Simulation summary

## Ni(111) with 1.2 F per nm² on its terrace, etch step *Ni + *F → NiF(g) (the Ni is an adatom, and takes F from the terrace), 0.83 nm² cell
r²SCAN+rVV10 results
remark: the open-shell product is less sure
ZPE(separated products) − ZPE(reactants): -0.04 eV

## ligand detachment step from Ru(C₆H₆)(chd)* to chd* + Ru(C₆H₆)* at the Ru(101̄1) surface, chd: 1,3-cyclohexadiene
RPBE//rev-vdW-DF2 results
remark: the path may rise further; only an estimate, as no saddle converged
Ea from the adsorbed reactant: 1.55 eV
transition-state energy referenced to the vapour-phase reactant: 1.41 eV

## formation of neutral [Pd(CH₂N₅)(OH)(H₂O)₂] and H⁺ from the [Pd(CH₃N₅)(OH)(H₂O)₂]⁺ cation in water, ligand, in any protonation state: 5-aminotetrazolate
DLPNO-CCSD(T)/CBS//B3LYP-D4 plus ωB97M-V/SMD solvation with no outer waters and a literature proton hydration energy results
remark: the same calculation in ωB97M-V/SMD missed its lab check; the method's mean absolute error on like measurements is 4.4 log units
dissociation constant (pKa, 25 °C): 2.8

## dissociation of Si₂Cl₆* into SiCl₂SiCl₃* and Cl* on the Si-terminated TaSi₂(101̄2) surface precovered with 11.8 Si atoms/nm², 1.53 nm² cell
optB88-vdW//rev-vdW-DF2 results
remark: the same calculation in rev-vdW-DF2 missed its lab check on clean surfaces' barriers
Ea from the adsorbed reactant: 0.70 eV
transition-state energy referenced to the vapour-phase reactant: -0.17 eV
ΔEa,app (covered − clean), with gas-phase reference states: 0.14 eV

## freestanding (001)-oriented ZrO₂ thin film 8 cation layers thick, cut from the ferroelectric orthorhombic Pca2_1 phase, polar axis c, bare, faces named by its polarization as cut
HSE06 on r²SCAN+rVV10 geometries results
remark: not checked against measurements; the film left that phase as it relaxed, and what it became depends on the search
vacuum level on the side the polarization points toward minus that on the opposite side: 0.00 eV

## amorphous In-Ga-Zn oxide (In:Ga:Zn = 2:1:3), Ga atom (bonded to 4 O; 3.11 Å from the defect) at an O vacancy holding one H (charge -1; as H on metal; the missing O was bonded to 3 In; nearest metals In at 2.1 Å, In at 2.6 Å, In at 2.6 Å, Ga at 2.6 Å and Ga at 3.1 Å)
r²SCAN results
remark: not checked against measurements; a learned potential made the glass; the structure isn't a minimum in HSE06; it may ionize in a larger cell; metals trap two of the electrons, and in HSE06 such forms are almost never as stable as charge +1; without the cell's charged background, about 0.2 eV higher per unit of positive charge; with the core hole its sign may differ
initial-state Ga 1s binding energy relative to the average for gallium in the defect-free film: 0.14 eV
ΔEB(Ga 1s, initial state) with respect to the same site in the defect-free cell: -0.03 eV

## α-quartz SiO₂, Re replacing Si, charge +1, spin 1, about C2 symmetry, nucleus: O with 2 Si at 1.60 to 1.62 Å, 3.99 Å from the atom with the most spin, mean of 2 alike
r²SCAN on HSE06 geometries results
remark: in a test radical the isotropic part was over 25% off the all-electron value
isotropic part of the ¹⁷O hyperfine tensor: -0.51 MHz
anisotropic part b of the ¹⁷O hyperfine interaction (A∥ = a_iso + 2b): -0.36 MHz

## vitreous Na₂Si₂O₅, reaction Si-O + HF → Si-F + H-O of one molecule with one Si-O bond, at one 1.57 Å bond picked for a low transition state, with the attacked Si bonded to 4 O, and the leaving O to 1 Si and 3 Na at angles of 94°, 99° and 127° to the bond
PBE0-D3(BJ) on r²SCAN+rVV10 geometries results
remark: barely checked against measurements; a learned potential made the glass; other bonds change too; probably about 0.2 eV too low, to judge by coupled cluster on molecules; the search is unsure in glasses with a metal; includes the molecule's move from another atom, where it may react more easily; the attacked bond doesn't fully break; a higher saddle may lie on the way
activation energy Ea from the lowest-energy pre-reaction state at the bond: 0.08 eV

## SiC (space group P63mc), W on Si's site at the threading edge (a-type) dislocation, 4H polytype, Burgers vector 1/3⟨11-20⟩, line along [0001], glide plane (1-100), lowest core structure found, one defect per 10.1 Å of line
r²SCAN results
remark: this method missed its lab check in Si; may not be converged with the cell's size; a better reconstructed core would probably bind less
binding energy to the dislocation (positive = attractive) for a mid-gap Fermi level, charge state 0 at the core and +1 in the bulk: 4.01 eV
Eb to the dislocation (q = +1, Eb > 0 attractive): 3.63 eV
Eb to the dislocation (q = 0, Eb > 0 attractive): 4.04 eV

## α-Al2O3 (space group R-3c), C on Al's site next to Ge on Al's site, charge +1, spin 1/2, about C3 symmetry, nucleus: Al with 6 O at 1.88 to 1.96 Å, 2.75 Å from the atom with the most spin
HSE results
²⁷Al CQ: 1.84 MHz
nuclear quadrupole coupling asymmetry η: 0.00
local spin population from Voronoi analysis: 0.011 electrons
spin-up minus spin-down s occupation in the atom's PAW sphere: -0.001 electrons
d-orbital spin population in the atom's PAW sphere: 0.002 electrons

## NH₂ adsorbate on an AlN(101̄0) slab whose top Al each carry one F and whose top N each carry one H, coverage 1.08 per nm², intact
RPBE-D3//r²SCAN+rVV10 results
remark: not checked against measurements
adsorbate binding energy Eb (more negative = stronger binding): -0.50 eV

## molybdenite (MoS₂) (space group P6₃/mmc, No. 194), Ta replacing Mo paired with F replacing S, 2H polytype, at the measured lattice, charge 0, atom: Ta with 1 F at 2.19 Å and 5 S at 2.41 to 2.43 Å, part of the defect
HSE06 ΔSCF on r²SCAN geometries results
remark: such values missed their lab check, which had only other elements; the frozen core may make Ta's shifts 10 to 20% too large
Ta 4f core-level binding energy shift relative to substitutional Ta on the Mo site in charge state -1: 0.87 eV